Simulation summary

compound; theory; shear modulus [GPa]; Young's modulus E [GPa]
orthorhombic lead zirconium oxide; r2SCAN meta-GGA; 69; 176